First-principles data

Q: What does PBEsol give for AuPdRhZr (Pmmm)?
A: The average DOS within approximately ±0.4 eV of the Fermi level is 0.341 states/eV per atom.

Task: estimate the PBEsol result for As$_{2}$La$_{8}$S$_{3}$Sb$_{3}$ (C2/m).
Answer: bulk modulus K 69 GPa

Q: What does HSE06 give for AgAl$_{2}$CuS$_{4}$ (I$\bar{4}$2m)?
A: The calculated largest gap near E$_{F}$ is 2.590 eV and the calculated HOMO-LUMO gap is 2.590 eV.

Q: What does r2SCAN+D3(BJ)-ATM give for HfS$_{3}$Se$_{3}$Sn$_{2}$ (R3)?
A: The volume per atom is 25.0 Å^3/atom.